Simulation summary

At the PBE0-D3(BJ)//ωB97X-D3(BJ) level, the gas-phase protolysis NbF4I + HI → NbF3I2 + HF (remark: the same calculation in ωB97M-V missed its lab check on activation energies) shows a singlet TS enthalpy relative to isolated reactants (T = 298 K) of 31.0 kJ mol⁻¹. At the PBE0-D3(BJ)//ωB97X-D3(BJ) level, the bimolecular gas-phase exchange SnHCl3 + BH3 → SnH2Cl2 + BH2Cl (remark: not checked against measurements) shows a singlet TS enthalpy relative to isolated reactants (T = 298 K) of -16.3 kJ mol⁻¹. At the ωB97M-V//ωB97X-D3(BJ) level, the gas-phase protolysis Ru(OH)F4 + H2O → Ru(OH)2F3 + HF (remark: this method missed its lab check on activation energies; spin-contaminated) shows an enthalpy of the doublet transition state relative to the separated reactants at 298 K of -0.7 kJ mol⁻¹. At the r²SCAN-D4//ωB97X-D3(BJ) level, Hf(NH2)Cl3 + NH3 → Hf(NH2)2Cl2 + HCl (gas-phase protonolysis) (remark: the same calculation in ωB97M-V missed its lab check on activation energies; the saddle lies below the separated products) shows a singlet TS enthalpy relative to isolated reactants (T = 298 K) of 78.2 kJ mol⁻¹. According to PW6B95-D3(BJ)//ωB97X-D3(BJ), the gas-phase abstraction TaH3Cp2 + CH3 → TaH2Cp2 + CH4 (remark: the same calculation in ωB97M-V missed its lab check on activation energies; strong spin-orbit coupling is left out) has an enthalpy of the doublet transition state relative to the separated reactants at 298 K of 0.9 kJ mol⁻¹. According to CCSD(T)//ωB97X-D3(BJ), WH2Cl3 + H2 → WH3Cl2 + HCl (gas-phase protonolysis) (remark: the same calculation in ωB97M-V missed its lab check on activation energies; a structure keeps a stray imaginary mode; strong spin-orbit coupling is left out; its basis overbinds saddles with such heavy atoms, so the barrier is probably too low) has an enthalpy of the doublet transition state relative to the separated reactants at 298 K of 93.8 kJ mol⁻¹. At the ωB97M-V//ωB97X-D3(BJ) level, the bimolecular gas-phase exchange Co(CH2CHCH2)(CO)3 + SiH2I2 → CoI(CO)3 + SiH2ICH2CHCH2 (remark: not checked against measurements; part of the path wasn't followed, so the barrier may be higher) shows a singlet TS enthalpy relative to isolated reactants (T = 298 K) of 94.9 kJ mol⁻¹. At the ωB97M-V//ωB97X-D3(BJ) level, gas-phase MoOF4 + (CH3)2NNH2 ⟶ MoO(CH3N(CH3)NH)F3 + HF (remark: this method missed its lab check on activation energies; the saddle lies below the separated products) shows a singlet TS enthalpy relative to isolated reactants (T = 298 K) of -27.1 kJ mol⁻¹. According to PBE0-D3(BJ)//ωB97X-D3(BJ), the gas-phase protonolysis CpNi(NO) + HCl → NiCl(NO) + CpH (remark: the same calculation in ωB97M-V missed its lab check on activation energies; spin-contaminated; part of the path wasn't followed, so the barrier may be higher; a lower saddle may exist) has a singlet TS enthalpy relative to isolated reactants (T = 298 K) of 61.1 kJ mol⁻¹. At the PBE0-D3(BJ)//ωB97X-D3(BJ) level, the gas-phase protolysis YCp3 + HCOOH → Y(HCOO)Cp2 + CpH (remark: the same calculation in ωB97M-V missed its lab check on activation energies) shows a singlet TS enthalpy relative to isolated reactants (T = 298 K) of -33.0 kJ mol⁻¹. According to PW6B95-D3(BJ)//ωB97X-D3(BJ), the gas-phase protolysis InH(CH3)2 + H2 → InH2(CH3) + CH4 (remark: the same calculation in ωB97M-V missed its lab check on activation energies) has a singlet TS enthalpy relative to isolated reactants (T = 298 K) of 140.5 kJ mol⁻¹. At the PW6B95-D3(BJ)//ωB97X-D3(BJ) level, the reaction Sb(N(CH3)2)3(g) + SiH4(g) → Sb(N(CH3)2)2(SiH3)(g) + HN(CH3)2(g) (remark: not checked against measurements) shows a singlet TS enthalpy relative to isolated reactants (T = 298 K) of 113.5 kJ mol⁻¹. According to PBE0-D3(BJ)//ωB97X-D3(BJ), the gas-phase protolysis In(CH3O)2(CH3) + CH3OH → In(CH3O)3 + CH4 (remark: the same calculation in ωB97M-V missed its lab check on activation energies) has a singlet TS enthalpy relative to isolated reactants (T = 298 K) of 67.1 kJ mol⁻¹. According to PBE0-D3(BJ)//ωB97X-D3(BJ), gas-phase PH3 activation by RhCl(CO) through oxidative addition to yield RhH(PH2)Cl(CO) (remark: the same calculation in ωB97M-V missed its lab check on activation energies) has an enthalpy of activation at 298 K (triplet pathway, from separated reactants) of -14.1 kJ mol⁻¹. At the r²SCAN-D4//ωB97X-D3(BJ) level, the gas-phase abstraction reaction between Hf(N(CH3)2)4 and CH3 producing Hf(CH3NCH2)(N(CH3)2)3 plus CH4 (remark: the same calculation in ωB97M-V missed its lab check on activation energies) shows an enthalpy of the doublet transition state relative to the separated reactants at 298 K of 14.6 kJ mol⁻¹. At the PW6B95-D3(BJ)//ωB97X-D3(BJ) level, the gas-phase ligand metathesis V(N(CH3)2)4 + SiH2Cl2 ⟶ V(N(CH3)2)3Cl + SiH2ClN(CH3)2 (remark: not checked against measurements; part of the path wasn't followed, so the barrier may be higher) shows an enthalpy of the doublet transition state relative to the separated reactants at 298 K of 12.4 kJ mol⁻¹. According to PW6B95-D3(BJ)//ωB97X-D3(BJ), the gas-phase addition Mo((CH3)3CN)2(N(CH3)2)2 + HCl → Mo((CH3)3CNH)((CH3)3CN)(N(CH3)2)2Cl (remark: not checked against measurements) has a singlet TS enthalpy relative to isolated reactants (T = 298 K) of -34.7 kJ mol⁻¹. At the PBE0-D3(BJ)//ωB97X-D3(BJ) level, the gas-phase oxidative addition of CH3CH2I to the iridium complex Ir(hfac)(CO)2, yielding Ir(C2H5)(hfac)I(CO)2 (hfac: hexafluoroacetylacetonate) (remark: the same calculation in ωB97M-V missed its lab check on activation energies; backside and radical paths weren't searched) shows a singlet TS enthalpy relative to isolated reactants (T = 298 K) of 138.8 kJ mol⁻¹. According to CCSD(T)//ωB97X-D3(BJ), the bimolecular gas-phase exchange VCl4 + SiH2Cl2 → VHCl3 + SiHCl3 (remark: not checked against measurements; its basis overbinds saddles with such heavy atoms, so the barrier is probably too low) has an enthalpy of the doublet transition state relative to the separated reactants at 298 K of 97.1 kJ mol⁻¹. According to ωB97M-V//ωB97X-D3(BJ), gas-phase CH3OH activation by Ir(CH2CHCH2)(CO)2 through oxidative addition to yield IrH(CH2CHCH2)(CH3O)(CO)2 (remark: this method missed its lab check on activation energies) has a singlet TS enthalpy relative to isolated reactants (T = 298 K) of 132.5 kJ mol⁻¹. According to PW6B95-D3(BJ)//ωB97X-D3(BJ), gas-phase Ta(N(CH3)2)5 + H2O2 → Ta(N(CH3)2)4(OOH) + HN(CH3)2 (remark: the same calculation in ωB97M-V missed its lab check on activation energies; part of the path wasn't followed, so the barrier may be higher) has a singlet TS enthalpy relative to isolated reactants (T = 298 K) of -28.7 kJ mol⁻¹. According to PW6B95-D3(BJ)//ωB97X-D3(BJ), Zr(OH)F3 + H2O → Zr(OH)2F2 + HF (gas-phase protonolysis) (remark: the same calculation in ωB97M-V missed its lab check on activation energies; the saddle lies below the separated products) has a singlet TS enthalpy relative to isolated reactants (T = 298 K) of 12.5 kJ mol⁻¹. According to r²SCAN-D4//ωB97X-D3(BJ), Ru(NH2)Cl3 + NH3 → Ru(NH2)2Cl2 + HCl (gas-phase protonolysis) (remark: the same calculation in ωB97M-V missed its lab check on activation energies; the saddle lies below the separated products) has a singlet TS enthalpy relative to isolated reactants (T = 298 K) of -3.1 kJ mol⁻¹. At the PW6B95-D3(BJ)//ωB97X-D3(BJ) level, the gas-phase protolysis SiH(N(CH3)2)3 + N2H4 → SiH(N(CH3)2)2(NHNH2) + HN(CH3)2 (remark: the same calculation in ωB97M-V missed its lab check on activation energies) shows a singlet TS enthalpy relative to isolated reactants (T = 298 K) of 102.5 kJ mol⁻¹. According to r²SCAN-D4//ωB97X-D3(BJ), the gas-phase protolysis Rh(C2H4)2Cp + CH3SH → Rh(C2H4)2(CH3S) + CpH (remark: the same calculation in ωB97M-V missed its lab check on activation energies; the saddle lies below the separated products; part of the path wasn't followed, so the barrier may be higher) has a singlet TS enthalpy relative to isolated reactants (T = 298 K) of 74.6 kJ mol⁻¹. According to PBE0-D3(BJ)//ωB97X-D3(BJ), the gas-phase oxidative addition Rh(EtCp) + CH3CH2I → Rh(C2H5)(EtCp)I (remark: the same calculation in ωB97M-V missed its lab check on activation energies; backside and radical paths weren't searched) has an enthalpy of activation at 298 K (triplet pathway, from separated reactants) of -66.9 kJ mol⁻¹. According to r²SCAN-D4//ωB97X-D3(BJ), Nb(CH3)3Cl2 + CH3OH → Nb(CH3O)(CH3)3Cl + HCl (gas-phase protonolysis) (remark: the same calculation in ωB97M-V missed its lab check on activation energies) has a singlet TS enthalpy relative to isolated reactants (T = 298 K) of 5.0 kJ mol⁻¹. At the r²SCAN-D4//ωB97X-D3(BJ) level, the bimolecular gas-phase abstraction step F + RhH(CO)4 → Rh(CO)4 + HF (remark: the same calculation in ωB97M-V missed its lab check on activation energies) shows an enthalpy of the doublet transition state relative to the separated reactants at 298 K of -123.6 kJ mol⁻¹. According to PBE0-D3(BJ)//ωB97X-D3(BJ), the gas-phase abstraction Pt(MeCp)(CH3)3 + O → Pt(MeCp)(CH2)(CH3)2 + OH (remark: the same calculation in ωB97M-V missed its lab check on activation energies; the saddle lies below the separated products) has an enthalpy of activation at 298 K (triplet pathway, from separated reactants) of -23.2 kJ mol⁻¹. According to r²SCAN-D4//ωB97X-D3(BJ), the bimolecular gas-phase exchange W(CH3)6 + Si2H6 → WH(CH3)5 + CH3SiH2SiH3 (remark: not checked against measurements) has a singlet TS enthalpy relative to isolated reactants (T = 298 K) of 54.9 kJ mol⁻¹. According to r²SCAN-D4//ωB97X-D3(BJ), the gas-phase ligand exchange SiH(CH2CH3)2(CH3) + Zn(C2H5)2 → SiH(CH2CH3)3 + Zn(C2H5)(CH3) (remark: not checked against measurements) has a singlet TS enthalpy relative to isolated reactants (T = 298 K) of 168.3 kJ mol⁻¹. According to r²SCAN-D4//ωB97X-D3(BJ), the gas-phase protolysis MnCp2 + HCOOH → Mn(HCOO)Cp + CpH (remark: the same calculation in ωB97M-V missed its lab check on activation energies; a ground state's spin is unsure) has an activation enthalpy at 298 K (from separated reactants, sextet path) of -32.6 kJ/mol.